Calculated properties

crystal	symmetry	case	theory	remark	result
wolframite nickel tungstate	-	Ga_W defect, substituted fraction x = 1/4	r²SCAN	not the ground state	M_tot per cell 5 μB; largest atomic spin magnetic moment 1.594 μB
rhombohedral indium gallium aluminum arsenide InGa5AlAs7	No. 160	V_As^× defect (site 4 of 7), 42-site supercell	r²SCAN	doubtful	M_tot per cell 0.111 μB; largest atomic spin magnetic moment 0.019 μB
tetragonal cesium iron bromide Cs3FeBr5	No. 140	Te_Br defect (next to 1 Fe), substituted fraction x = 1/20	r²SCAN+rVV10	-	M_tot per cell 17 μB; largest atomic spin magnetic moment 3.695 μB
AlVO4	F-43m	Ti substituting for V, 25% Ti	GGA-PBEsol	-	M_tot per cell 1 μB; largest atomic spin magnetic moment 0.156 μB
tetragonal Ba2OTe	No. 129	Br_O defect, substituted fraction x = 1/8	r²SCAN	doubtful	M_tot per cell 0.002 μB; largest atomic spin magnetic moment 0.000 μB
hcp cobalt	No. 194	Hf_Co defect, substituted fraction x = 1/36	TM	doubtful	M_tot per cell 55 μB
thortveitite-type In2Ge2O7	C2/m	Ag substituting for Ge, 1 in 6	r²SCAN+rVV10	-	M_tot per cell 1 μB; largest atomic spin magnetic moment 0.480 μB
SiO2	I-42d	Mg substituting for Si, 1 in 16	GGA-PBEsol	-	M_tot per cell 2 μB; largest atomic spin magnetic moment 0.324 μB
triclinic ordered W0.5Mo0.5S1.5Se0.5	No. 2	Sb_Mo defect, substituted fraction x = 1/4	rVV10	doubtful: it relaxed to a cell whose proportions differ from the given one's by over 8%	M_tot per cell 0.125 μB; largest atomic spin magnetic moment 0.058 μB
cubic barium zirconate	No. 221	Sc_Ba defect, substituted fraction x = 1/8	GGA-PBEsol	doubtful	M_tot per cell 0.333 μB; largest atomic spin magnetic moment 0.150 μB
cubic boron nitride (BN)	No. 216	F_i^× defect, 54-site supercell	GGA-PBEsol	-	M_tot per cell 1 μB; largest atomic spin magnetic moment 0.502 μB
Fe13Ge3	Pm-3m	Bi substituting for Ge, 1 in 6	r²SCAN	doubtful	M_tot per cell 67.01 μB